Simulation summary

[transition-state theory on RPBE with r2SCAN+rVV10's prefactor] a single H adatom on Mo(211) (remark: the same calculation in r2SCAN+rVV10 missed its lab check on barriers): hop frequency per pathway in the easiest direction at 25 °C = 1.4e+07 s⁻¹, hop frequency per pathway in the easiest direction at 100 °C = 2.2e+08 s⁻¹, hop frequency per pathway in the easiest direction at 250 °C = 5.2e+09 s⁻¹, hop frequency per pathway in the easiest direction at 400 °C = 3.1e+10 s⁻¹
[optB88-vdW//rev-vdW-DF2] the reaction AlH3(N(CH3)3)* → AlH3* + N(CH3)3* on Al-terminated Al3Ti(110) precovered with 6.4 I per nm², 1.4 nm² cell (remark: the same calculation in rev-vdW-DF2 missed its lab check on clean surfaces' barriers; the layer has a lower arrangement that the search missed; any barrier to entering the layer is left out; only an estimate, as no saddle converged): E_a,app (from the gas-phase reactant) = -0.27 eV
[r2SCAN+rVV10] wurtzite AlN co-doped with Be (12.5% of cation sites) and Hf (12.5% of cation sites), stress-free, one quasi-random Al36Be6Hf6N48 cell, lowest unconstrained path found for polarization reversal in 48 formula units: volume per cation site (TS) = 21.55 Å^3, (c/a)_TS = 1.585, calculated band gap (at the transition state) = 2.76 eV
[HSE06 hybrid DFT] O_i near the a-Al2O3/a-InGaZnO4 interface, 4.4 Å into the amorphous InGaZnO4 from interface 1, bonded to 2 O at charge +2, bonded to 2 Ga + 1 Zn at charge -2 (remark: one site in one model; the defect moves or rebonds away from this site; this method missed its lab check): A_iso(17O) of the atom with the highest spin population, q = -1 = -99.0 MHz
[r2SCAN+rVV10] system of one B atom and a single unsupported 1H-WSe2 sheet without defects, where it lands (remark: bonds of the sheet break open): distance to the membrane center plane = 1.88 angstrom, QTAIM charge of B = 0.53 e, atomic magnetic moment of B, integrated over the PAW sphere = 0.01 μB, d_min(guest B–sheet Se) = 1.96 angstrom, d_min(guest B–sheet W) = 2.12 angstrom, max. atomic displacement (sheet) = 0.40 angstrom
[r2SCAN+rVV10] (101)-oriented alpha-cristobalite SiO2 with 4.9 Q3 Si-OH surface sites per nm², band of the rock of CH3 bonded to N (mixed with the antisymmetric N-C stretch of CH3 bonded to N; the lower in wavenumber of 2 such; 9 modes per cell) at the reacting site after the step Hf-O-H* + Zr(NMe2)4 → Hf-O-Zr(NMe2)3* + HNMe2 (earlier: HfCl4 binds at O-H and loses Cl as HCl, then H2O replaces the grafted group's Cl with OH, releasing HCl (three times)), 1.6 nm² cell (remark: such values missed their lab check in r2SCAN+rVV10; the product may have lower forms): intensity-weighted band centre (harmonic) = 1093 cm⁻¹, harmonic wavenumber with deuterium substituted for hydrogen = 835 cm⁻¹
[ωB97X-D3(BJ)] gas-phase abstraction reaction of F atoms with Ga(C2H5)3 to give Ga(CH3CH)(C2H5)2 and HF: entropy of activation at 298 K and 1 bar (doublet pathway, from separated reactants) = -122.9 J/(mol K), vibrational zero-point component of Δ‡H on the doublet PES referenced to the separated reactants = -8.6 kJ/mol
[r2SCAN meta-GGA] rhenium (Re) (P63/mmc), vacancy-assisted cadmium migration, on Re's site, paired with a vacancy of Re: Bader charge of Cd in the lowest-energy configuration = 0.02 e, μ(Cd) in the lowest-energy state = 0 μB, defect-induced volume change upon relaxation, lowest-energy state = -1.6 Å^3, d_min(Cd-Re) in the lowest-energy configuration = 2.75 angstrom
[r2SCAN meta-GGA] Nb4N3 (I4/mmm), interstitial Re (remark: not checked against measurements): solution energy of Re relative to bulk Re = 7.31 eV
[PBEsol on r2SCAN geometries] Re on Ta's site in amorphous Ni50Ta50, mean over sites (remark: the same calculation in r2SCAN missed its lab check; a learned potential made the glass; only 2 sites gave a value; sites were chosen for an easy hop of the host's atom): ΔQ relative to Ta self-diffusion (ΔE_m − E_b, vacancy mechanism, E_b > 0 for attraction) = 1.18 eV
[HSE06 (partly with r2SCAN force constants) + T-matrix and Boltzmann transport] sapphire (alumina), substitutional vanadium on the aluminum site, neutral, 2 unpaired electrons, averaged over directions (remark: the same calculation in r2SCAN missed its lab check; leaves out scattering by the defect's spin or reorientation): n_defect for a 10% reduction in κ_L at 300 K = 1.4e+20 cm^-3
[RPBE//rev-vdW-DF2] reaction Al(CH3CH(CH2)CH3)2(Me-amd)* → Al(CH3CH(CH2)CH3)(Me-amd)* + CH3CH(CH2)CH3* on Al/Cu-terminated θ-CuAl2(101), Me-amd: N,N'-dimethylacetamidinate (remark: this method puts whole depositions too far uphill): surface reaction energy ΔE, each adsorbate in its own cell = -0.55 eV